Simulation summary

Q: What does r2SCAN give for an O atom (bonded to 3 Ga at 1.84 to 2.20 Å) in a-Ga$_2$O$_3$ (quenched, defect-free, sample ID 5) (remark: such values missed their lab check; a learned potential made the glass)?
A: The quadrupole coupling C_Q of ¹⁷O is 4.64 MHz and the field-gradient asymmetry η is 0.33.

Q: What does RPBE on r²SCAN geometries give for the B PKA in BN (hexagonal BN structure, atom with 3 N neighbours, 192 atoms at 0 K, lattice from r2SCAN+rVV10, recoil direction [-1 0.31 0.69 0.57] (47° from a bond), passing 0.8 Å from the N atom 4.0 Å along the path, one run with a 42.8 eV recoil) (remark: not checked against measurements; run without spin, though a magnetic state lies lower)?
A: The energy stored in the relaxed damage is 17.28 eV.

Q: What does ωB97M-V/SMD//B3LYP-D4 with 12 explicit outer waters and a learned potential's vibrations give for the aqueous conversion of [Cu(C2H4NO2)(H2O)] (T-shaped, singlet, ligand bound by 1 O on N and 1 carbonyl O, protonated at amide N) to [Cu(C2H4NO2)(H2O)] (linear, singlet, ligand bound by 1 amide N, protonated at O on N) (ligand, in any protonation state: acetohydroxamate) (remark: not checked against measurements; unsure by about 10 kJ/mol)?
A: The standard Gibbs energy change at 25 °C is 14.0 kJ/mol.

Task: estimate the r²SCAN on HSE06 geometries result for the C$_{O}$–H$_{i}$ center in o-HfO$_2$ (Pca2$_1$) (charge 0, spin 1/2, on the O site with 3 Hf at a mean 2.10 Å, about C1 symmetry, nucleus: O with 3 Hf at 2.03 to 2.18 Å, 2.78 Å from the atom with the most spin) (remark: this charge is never the stable one; the electron may be partly the host's own).
Answer: quadrupole coupling eQVzz/h of ¹⁷O 1.39 MHz and net spin on the atom (in its Voronoi cell) 0.041 electrons

Q: What does LC-ωPBE-D3(BJ)/SMD//B3LYP-D4 give for aqueous-phase oxidation of the Si-Si bond of SiH$_3$-SiH$_3$ (Si cluster model) by H$_2$O$_2$ (one-step oxidation at an etchant concentration of 1 mol/L, without further explicit waters) (remark: this method missed its lab check; the change with temperature is unreliable)?
A: The log10 of the Eyring rate per bond in s⁻¹ (80 °C, 1 mol/L of etchant) is -14.1.

Task: estimate the ωB97M-V//ωB97X-D3(BJ) result for the gas-phase dissociative ionization e⁻ + Pt(CO)3(PMe3) → Pt(CO)2(PMe3) + CO⁺ + 2 e⁻ (remark: not checked against measurements).
Answer: thermochemical threshold energy at 0 K 14.93 eV

Q: What does r²SCAN on HSE06 geometries give for O on N's site next to S on N's site in wurtzite AlN (P63mc) (charge +1, spin 1/2, about C1 symmetry, nucleus: Al with 2 N at 1.86 to 1.87 Å, 1 O at 1.97 Å and 1 S at 2.28 Å, with the most spin) (remark: this charge is never the stable one; the isotropic part lacks core polarization)?
A: The isotropic ²⁷Al hyperfine coupling a is 406 MHz and the axial ²⁷Al hyperfine coupling b (A∥ = a + 2b) is 30.2 MHz.

Q: What does binary-encounter-Bethe (BEB) theory on G0W0 levels//ωB97X-D3(BJ) give for gaseous SiO(OH)2 (name: dihydroxooxosilicon) (remark: not checked against measurements)?
A: The total electron-impact ionization cross section at 100 eV is 8.06 Å², the total electron-impact ionization cross section at 200 eV is 6.83 Å², the total electron-impact ionization cross section at 500 eV is 4.23 Å² and the total electron-impact ionization cross section at 1000 eV is 2.61 Å².

Q: What does r²SCAN+rVV10 on rescaled rev-vdW-DF2 geometries give for Sc in place of one Cu atom in the top plane of the Cu(110) surface (remark: the same calculation in rev-vdW-DF2 missed its lab check on pure metals)?
A: The substitution energy (Sc taken from solid Sc, Cu returned to solid Cu) is -0.82 eV and the segregation energy (from the like site 3.7 Å deep, negative if this site is favored) is -0.85 eV.

Task: estimate the CCSD(T)//ωB97X-D3(BJ) result for gaseous PtCl2(CO)2 (name: dicarbonyldichloroplatinum) (remark: not checked against measurements).
Answer: vertical ionization energy 10.25 eV, adiabatic ionization energy 9.75 eV, vertical electron affinity 0.97 eV, adiabatic electron affinity 1.78 eV and anion vertical detachment energy 2.80 eV

Task: estimate the RPBE result for diffusion of the pair of substitutional Cl and a vacancy on Ru sites along the Σ3 (112)[1$\bar{1}$0] symmetric tilt grain boundary in CsCl-type RuAl (remark: not checked against measurements; a path might leave an antisite behind).
Answer: migration barrier (along [1-10]) 2.79 eV, migration barrier (along [11-1]) 3.04 eV, migration barrier in the easiest direction minus the bulk's 0.64 eV and migration barrier in the easiest direction minus the bulk's, plus the segregation energy -0.86 eV

Q: What does ωB97M-V/SMD//B3LYP-D4 give for the hydrolytic scission of the Si–N linkage of Si(OSiH$_3$)(NH$_2$)$_2$-NHSiH$_3$, a molecular model of silicon oxynitride, facilitated by H$_3$PO$_4$ in aqueous medium (associative pathway, 3 additional explicit waters, etchant concentration 1 mol/L) (remark: this method missed its lab check; no saddle was found, so a constrained structure stands in for it)?
A: The electronic energy of the first transition state relative to the separated reactants (Si-O forms) is -68.7 kJ/mol.

Task: estimate the HSE06 result for N replacing O near the interface of an amorphous Al$_2$O$_3$ layer on amorphous InGa$_3$Zn$_2$O$_8$ (layer: amorphous InGa$_3$Zn$_2$O$_8$, distance from interface 1: 1.1 Å, bonded atoms: 2 Ga + 1 In) (remark: one site in one model; the glass itself may hold the carrier; includes a wider rearrangement of the stack; not converged with the cell's size; this method missed its lab check).
Answer: transition level above valence band of amorphous InGa3Zn2O8 (+3/+2) 1.99 eV, transition level below conduction band of amorphous InGa3Zn2O8 (+3/+2) 0.88 eV, transition level above valence band of amorphous Al2O3 (+3/+2) 1.73 eV, transition level below conduction band of amorphous Al2O3 (+3/+2) 3.71 eV, transition level above valence band of amorphous InGa3Zn2O8 (+2/-1) 2.15 eV and transition level below conduction band of amorphous InGa3Zn2O8 (+2/-1) 0.71 eV

Task: estimate the r2SCAN result for an O atom (bonded to 2 Ga and 2 Zn; 3.40 Å from the defect) at interstitial H (charge +1; as a hydroxyl; nearest metals Zn at 2.4 Å, Ga at 2.4 Å, Ga at 2.5 Å, Zn at 2.6 Å and Ga at 2.7 Å) in amorphous Ga-Zn-O with Ga:Zn = 2:1 (remark: such values missed their lab check; a learned potential made the glass).
Answer: quadrupole coupling C_Q of ¹⁷O -2.62 MHz and field-gradient asymmetry η 0.86

Task: estimate the r2SCAN result for Al$_3$Nb (I4/mmm) (D022 structure, uniaxial tension along [100] at a constant hydrostatic tension of 2 GPa, all other stress components relaxed, stress and strain measured from the hydrostatic state) (remark: not checked against measurements; in r2SCAN an instability sets in before the peak).
Answer: ideal tensile strength (first peak of the true stress) 23.8 GPa and engineering tensile strain at the peak stress 15.7 %

Q: What does r²SCAN+rVV10 give for one H2O molecule in Nb$_2$O$_5$ (amorphous) (energetically preferred site in one glass model, centered 2.37 Å from the nearest atom of the unperturbed network, closest approach H–O at 1.82 Å) (remark: not checked against measurements; a learned potential made the glass; for the intact gas, which may also react with the glass)?
A: The solution energy (from the free gas, negative if bound) is -0.93 eV and the zero-point correction to the solution energy is 0.12 eV.

Q: What does PW6B95-D3(BJ)//ωB97X-D3(BJ) give for the gas-phase protolysis TaH3Cp2 + CH3SH → TaH3(CH3S)Cp + CpH (remark: the same calculation in ωB97M-V missed its lab check on transition metals' reaction enthalpies)?
A: The reaction enthalpy at 298 K is 116.2 kJ/mol.

Task: estimate the RPBE ΔSCF on r²SCAN+rVV10 geometries result for a C atom (bonded to H, 2 C and Hf; one of 5 alike) of intact adsorbed HfCp(NMe2)3 on clean NiSi(010) slab (Miller indices referred to the Pnma cell with b shortest) (surface concentration Γ = 0.44 nm⁻²) (remark: its lab check passed, but had no case like this; the thin slab distorts; the surface is metastable, as it has a lower form; a charge-transfer final state, so the main line may lie higher).
Answer: core-level C 1s binding energy (from the Fermi level, calibrated to one measured line) 285.23 eV

Task: estimate the rev-vdW-DF2//r²SCAN+rVV10 result for the reaction HCl(g) → HCl(surface, split or whole) on GaN(0001) surface precovered with 3/4 ML NH$_2$ and 1/4 ML NH$_3$ atop Ga, with 3.8 HCl per nm² then adsorbed (1.05 nm² supercell) (remark: not checked against measurements; a rebuilt layer, which a real surface needn't reach; the polar slab has an unscreened field).
Answer: mean reaction energy (from zero up to this coverage) -1.41 eV and mean reaction energy (from 1.9 per nm² up to this coverage) -1.36 eV

Q: What does r2SCAN give for an In atom (bonded to 5 O; to 6 O without the defect; 2.63 Å from the defect) at an O vacancy (charge 0; the missing O was bonded to 2 In and 2 Zn; nearest metals Zn at 1.4 Å, Zn at 1.5 Å, In at 2.4 Å, In at 2.6 Å and Zn at 3.6 Å) in a-In–Ga–Zn–O with cation ratio In:Ga:Zn = 3:1:1 (remark: not checked against measurements; a learned potential made the glass; with the core hole its sign may differ)?
A: The initial-state In 1s binding-energy shift (relative to its element's mean in the defect-free film) is 0.28 eV and the initial-state In 1s binding-energy shift (relative to the same atom without the defect) is 0.20 eV.

Task: estimate the r2SCAN result for an O vacancy (charge +2) in low-density amorphous InGaZnO$_4$ (5.24 g/cm³) (remark: not checked against measurements; a learned potential made the glass; with the core hole its sign may differ; some sites aren't minima in HSE06; most sites include a lasting rearrangement of the glass).
Answer: scatter (1σ) of the initial-state O 1s binding-energy shift (among 35 sites, each averaged over the O within 4 Å of the defect, relative to the same atoms without it) 0.20 eV

Task: estimate the PBEsol result for the band of the antisymmetric Si-C stretch of CH3 bonded to Si (mixed with the rock of CH3 bonded to Si; motion of the slab's own bonds; one mode per cell) at the reacting site before the step O-H* + HfCl4 → O-HfCl3* + HCl on α-cristobalite SiO$_2$(101) surface with 2.4 trimethylsiloxy and 2.4 OH groups per nm² (1.6 nm² surface cell) (remark: not checked against measurements; one of several forms of this termination; less sure, as it couples to atoms that were held; rough, from few k-points).
Answer: infrared intensity (per cell, summed over both in-plane directions) 150 km/mol

Task: estimate the PBEsol on r²SCAN geometries result for bismuth diffusing by the vacancy mechanism in Al$_3$Ni$_2$ (P$\bar{3}$m1) (substitutional on the Al site, paired with an Al vacancy, chemical potentials limited by the elemental phases or spontaneous vacancy formation, competing compounds neglected) (remark: the same calculation in r2SCAN missed its lab check; an upper bound; diffusion in real samples may be far faster).
Answer: activation energy of diffusion with equilibrium vacancies (Ni-rich) 2.57 eV and activation energy of diffusion with equilibrium vacancies (Al-rich) 3.60 eV

Task: estimate the r2SCAN result for Cu$_{i}$ in cubic AlSb (net charge +1 e).
Answer: distance from Cu to Sb (the 3 nearest Sb) 2.62 Å, stretching force constant between Cu and Sb (the 3 nearest Sb) 3.1 eV/Å², distance from Cu to Al (the 3 nearest Al) 2.63 Å and stretching force constant between Cu and Al (the 3 nearest Al) 1.5 eV/Å²